DFT (r2SCAN) gives Nb<sub>2</sub>Fe<sub>3</sub>Zn (space group #166) a shortest Fe–Fe distance of 2.43 Å, a Fe–Zn nearest-neighbor distance of 2.47 Å and a Nb–Zn nearest-neighbor distance of 2.85 Å.